Simulation summary

compound	symmetry	system	method	result
lanthanum molybdenum oxide La3MoO6	R-3	(10-11)-oriented surface, terminated by a half-occupied layer of Mo over O	r2SCAN+U	occupied surface-state energy relative to the VBM 0.15 eV; offset of the empty surface band minimum below the bulk CBM 1.22 eV; mean in-plane tensile surface stress -0.9 N/m
KHTeOF4	P21	(10-1) surface, ending in half a plane of F over half a plane of F and Te	DFT-r2SCAN	occupied surface-state energy relative to the VBM 0.24 eV; mean in-plane tensile surface stress 0.1 N/m
ZnGeF6	R-3	(0001) surface, ending in half a plane of Zn over 3 F	DFT-r2SCAN	occupied surface-state energy relative to the VBM 0.56 eV; mean in-plane tensile surface stress -0.4 N/m
half-Heusler HfIrSb(110) surface	-	terminated by HfIrSb over HfIrSb	DFT-r2SCAN	occupied surface-state energy relative to the VBM 0.24 eV; offset of the empty surface band minimum below the bulk CBM 0.91 eV; mean in-plane tensile surface stress 1.8 N/m
AsPO5(010) surface	P2_12_12_1	terminated by O over O and As	DFT-r2SCAN	occupied surface-state energy relative to the VBM 0.62 eV; mean in-plane tensile surface stress -0.4 N/m
nickel palladium oxide NiPdO3	R-3	(01-12)-oriented surface, terminated by 2 O over Ni	r2SCAN+U	occupied surface-state energy relative to the VBM 0.43 eV; offset of the empty surface band minimum below the bulk CBM 0.73 eV; mean in-plane tensile surface stress 0.7 N/m
lanthanum copper molybdenum oxide La4Cu3MoO12	P2_1/m	(100)-oriented surface, terminated by O over Cu, MoO4 and 2 O	DFT-r2SCAN	occupied surface-state energy relative to the VBM 0.25 eV; mean in-plane tensile surface stress 0.9 N/m
γ-Ni2SiO4(111) surface	-	terminated by a half-occupied layer of Ni over 4 O	r2SCAN+U	occupied surface-state energy relative to the VBM 0.14 eV; offset of the empty surface band minimum below the bulk CBM 1.89 eV; mean in-plane tensile surface stress -1.1 N/m